DFT results

Formula & System & Functional & Remark & Fraction of reflected electrons with conserved in-plane wavevector & Share of reflected electrons that change band \\
\hline
CsCl-type IrAl(110) with one adsorbed S atom per cell & 101 Å² surface cell & r2SCAN meta-GGA & not checked against measurements; a wider cell would probably scatter more & 0.91 & 0.06 \\